First-principles data

Al2Ga2Sr (#129) | r2SCAN meta-GGA | R at λ = 450 nm: 63 % | R at λ = 550 nm: 57 % | R at λ = 633 nm: 55 % | R at λ = 650 nm: 54 %
BiY4Sb2Se (#10) | r2SCAN+rVV10 | R at λ = 450 nm: 36 % | R at λ = 550 nm: 37 % | R at λ = 633 nm: 35 % | R at λ = 650 nm: 34 %
AgPt4Ba2As3 (#115) | r2SCAN meta-GGA | R at λ = 450 nm: 40 % | R at λ = 550 nm: 49 % | R at λ = 633 nm: 47 % | R at λ = 650 nm: 47 %
CaPdCuP2 (I-4m2) | r2SCAN meta-GGA | R at λ = 450 nm: 39 % | R at λ = 550 nm: 41 % | R at λ = 633 nm: 42 % | R at λ = 650 nm: 43 %
Zn2RhLa (#63) | r2SCAN meta-GGA | R at λ = 450 nm: 51 % | R at λ = 550 nm: 53 % | R at λ = 633 nm: 53 % | R at λ = 650 nm: 54 %
LaCaTe2 (#166) | r2SCAN+rVV10 | R at λ = 450 nm: 22 % | R at λ = 550 nm: 13 % | R at λ = 633 nm: 13 % | R at λ = 650 nm: 13 %
SnRh3Mg3 (#166) | r2SCAN meta-GGA | R at λ = 450 nm: 57 % | R at λ = 550 nm: 63 % | R at λ = 633 nm: 59 % | R at λ = 650 nm: 58 %
La3YPt8 (R3m) | r2SCAN meta-GGA | R at λ = 450 nm: 52 % | R at λ = 550 nm: 58 % | R at λ = 633 nm: 60 % | R at λ = 650 nm: 60 %
Zn2AuAg5 (#55) | r2SCAN meta-GGA | R at λ = 450 nm: 66 % | R at λ = 550 nm: 75 % | R at λ = 633 nm: 89 % | R at λ = 650 nm: 90 %
CeCoCd (Cmcm) | r2SCAN meta-GGA | R at λ = 450 nm: 60 % | R at λ = 550 nm: 59 % | R at λ = 633 nm: 61 % | R at λ = 650 nm: 60 %
Pd4LaGe (#65) | r2SCAN meta-GGA | R at λ = 450 nm: 48 % | R at λ = 550 nm: 54 % | R at λ = 633 nm: 61 % | R at λ = 650 nm: 62 %
NbFrTe3 (#186) | r2SCAN+rVV10 | R at λ = 450 nm: 28 % | R at λ = 550 nm: 24 % | R at λ = 633 nm: 33 % | R at λ = 650 nm: 35 %
Pd5Ti3 (#123) | r2SCAN meta-GGA | R at λ = 450 nm: 49 % | R at λ = 550 nm: 51 % | R at λ = 633 nm: 47 % | R at λ = 650 nm: 46 %
Pt2SrAs2 (#129) | r2SCAN meta-GGA | R at λ = 450 nm: 36 % | R at λ = 550 nm: 46 % | R at λ = 633 nm: 55 % | R at λ = 650 nm: 58 %
Sn3ZnAu4Sr2 (#115) | r2SCAN meta-GGA | R at λ = 450 nm: 50 % | R at λ = 550 nm: 64 % | R at λ = 633 nm: 58 % | R at λ = 650 nm: 57 %
Pd4Y3 (#148) | r2SCAN meta-GGA | R at λ = 450 nm: 41 % | R at λ = 550 nm: 44 % | R at λ = 633 nm: 55 % | R at λ = 650 nm: 56 %
Ti2HfSi (#63) | r2SCAN meta-GGA | R at λ = 450 nm: 46 % | R at λ = 550 nm: 47 % | R at λ = 633 nm: 57 % | R at λ = 650 nm: 58 %
Al2GaAg (#166) | r2SCAN meta-GGA | R at λ = 450 nm: 80 % | R at λ = 550 nm: 79 % | R at λ = 633 nm: 77 % | R at λ = 650 nm: 77 %
SnSc6P2Se3 (#12) | r2SCAN meta-GGA | R at λ = 450 nm: 32 % | R at λ = 550 nm: 35 % | R at λ = 633 nm: 39 % | R at λ = 650 nm: 39 %
Sr3Ni4In2 (C2/m) | r2SCAN meta-GGA | R at λ = 450 nm: 52 % | R at λ = 550 nm: 53 % | R at λ = 633 nm: 54 % | R at λ = 650 nm: 54 %
InAgRhMg (#216) | r2SCAN meta-GGA | R at λ = 450 nm: 32 % | R at λ = 550 nm: 48 % | R at λ = 633 nm: 57 % | R at λ = 650 nm: 58 %
La8P3Te4Se (R-3m) | r2SCAN+rVV10 | R at λ = 450 nm: 26 % | R at λ = 550 nm: 23 % | R at λ = 633 nm: 14 % | R at λ = 650 nm: 13 %
Ru3FeV4 (#47) | r2SCAN meta-GGA | R at λ = 450 nm: 63 % | R at λ = 550 nm: 57 % | R at λ = 633 nm: 56 % | R at λ = 650 nm: 56 %
CuAcLaS4 (#11) | r2SCAN meta-GGA | R at λ = 450 nm: 23 % | R at λ = 550 nm: 22 % | R at λ = 633 nm: 20 % | R at λ = 650 nm: 21 %
Al2CoFe (#139) | r2SCAN meta-GGA | R at λ = 450 nm: 43 % | R at λ = 550 nm: 50 % | R at λ = 633 nm: 54 % | R at λ = 650 nm: 54 %
PtRh4Ca2B4 (#69) | r2SCAN meta-GGA | R at λ = 450 nm: 42 % | R at λ = 550 nm: 52 % | R at λ = 633 nm: 59 % | R at λ = 650 nm: 60 %
PdRhSc2 (#225) | r2SCAN meta-GGA | R at λ = 450 nm: 28 % | R at λ = 550 nm: 45 % | R at λ = 633 nm: 54 % | R at λ = 650 nm: 56 %
RhTaB3 (#63) | r2SCAN meta-GGA | R at λ = 450 nm: 51 % | R at λ = 550 nm: 56 % | R at λ = 633 nm: 54 % | R at λ = 650 nm: 55 %
La2YS3 (P-3m1) | r2SCAN meta-GGA | R at λ = 450 nm: 26 % | R at λ = 550 nm: 39 % | R at λ = 633 nm: 67 % | R at λ = 650 nm: 71 %
InPa2Sb3 (#115) | r2SCAN+rVV10 | R at λ = 450 nm: 50 % | R at λ = 550 nm: 49 % | R at λ = 633 nm: 56 % | R at λ = 650 nm: 55 %
Al2Ga2NiY (#63) | r2SCAN meta-GGA | R at λ = 450 nm: 59 % | R at λ = 550 nm: 56 % | R at λ = 633 nm: 58 % | R at λ = 650 nm: 59 %
AlCaGe (#187) | r2SCAN meta-GGA | R at λ = 450 nm: 44 % | R at λ = 550 nm: 41 % | R at λ = 633 nm: 32 % | R at λ = 650 nm: 31 %